| formula | case | method | remark | result |
|---|---|---|---|---|
| a-InGaZnO4 (low density, 5.24 g/cc) | Ga atom (bonded to 4 O; 3.96 Å from the defect) at interstitial H (charge -1; as H on metal; nearest metals In at 1.7 Å, Ga at 2.7 Å, Zn at 3.0 Å, Zn at 3.3 Å and Ga at 3.5 Å) | LAK on r²SCAN geometries | such values missed their lab check; a learned potential made the glass; usually not the lowest form at this charge | quadrupole interaction constant C_Q of the ⁷¹Ga nucleus 17.1 MHz |
| amorphous oxide with a metal composition of In:Ga:Zn = 1:3:2 | Ga atom (bonded to 4 O; to 5 O without the defect; 3.67 Å from the defect) at an O vacancy (charge 0; the missing O was bonded to 1 In, 1 Ga and 1 Zn; nearest metals Zn at 1.5 Å, Ga at 1.6 Å, In at 2.5 Å, Ga at 3.1 Å and Ga at 3.1 Å) | r2SCAN meta-GGA | such values missed their lab check; a learned potential made the glass | quadrupole interaction constant C_Q of the ⁷¹Ga nucleus -26.1 MHz; electric field gradient asymmetry parameter 0.30 |
| amorphous Ga2O3 | Ga atom (bonded to 5 O; to 6 O without the defect; 2.22 Å from the defect) at an O vacancy holding one H (charge +1; as H on metal; the missing O was bonded to 4 Ga; nearest metals Ga at 1.8 Å, Ga at 2.1 Å, Ga at 2.2 Å, Ga at 2.3 Å and Ga at 3.4 Å) | r2SCAN meta-GGA | such values missed their lab check; a learned potential made the glass | quadrupole interaction constant C_Q of the ⁷¹Ga nucleus -17.6 MHz; electric field gradient asymmetry parameter 0.31 |